At the rev-vdW-DF2//r²SCAN+rVV10 level, the reaction Hf(NMe2)4 → C8H23HfN4* + H* (by C-H scission; Hf(NMe2)4 = tetrakis(dimethylamido)hafnium) at a full inhibitor layer of 3-hexyne (bound by hexyne → C6H9* + ½ H2; 3.2 per nm²) on clean ruthenium (0001) surface (1.57 nm² cell) (remark: not checked against measurements) shows a TS energy relative to separated reactants of 1.26 eV, a ΔE‡ (from the adsorbed state) of 2.00 eV and an ETS(inhibited) − ETS(uninhibited), each at its best site of 4.09 eV.